Simulation summary

r²SCAN on HSE06 geometries predicts that a pair made of a Ga vacancy defect and O substituting for N (Vac_Ga–O_N) in gallium mononitride (charge +1, spin 3/2, about Cs symmetry, nucleus: Ga with 4 N at 1.93 to 1.94 Å, 1.94 Å from the atom with the most spin, mean of 2 alike) (remark: a state with opposed spins is lower; the ground state is unsure; the isotropic part lacks core polarization; in a test radical the isotropic part was over 25% off the all-electron value) has a gallium-69 contact hyperfine constant of -35.0 MHz and a b(⁶⁹Ga) (axial hf term, A∥ = a + 2b) of 1.04 MHz.